Simulation summary

Task: estimate the PBEsol ΔSCF on r²SCAN geometries result for a vacancy of O next to interstitial H in cubic Sc2O3 (space group Ia-3) (charge -1, atom: Sc with 1 H at 2.01 Å and 5 O at 2.08 to 2.23 Å, 2.0 Å from the defect) (remark: such values missed their lab check, which had only other elements).
Answer: scandium 2p core-electron binding energy minus its value at the same site in the defect-free lattice -1.69 eV and Sc 2p core-level binding energy shift relative to the average over Sc sites in the perfect crystal -1.71 eV

Task: estimate the HSE06 ΔSCF on r²SCAN geometries result for Sc_Hf-Y_Hf in ordered Hf0.5Zr0.5O2 (space group Pc) (polar orthorhombic phase, Hf and Zr in alternate (001) planes, charge 0, atom: Sc with 7 O at 2.09 to 2.44 Å, part of the defect) (remark: such values missed their lab check, which had only other elements).
Answer: Sc 2p BE shift referenced to the scandium-on-hafnium defect with charge -1 0.10 eV